1. orthorhombic Ni2Pr2Sn [Immm]: r2SCAN permittivity at 633 nm (ε1) -0.85, permittivity at 633 nm (ε2) 22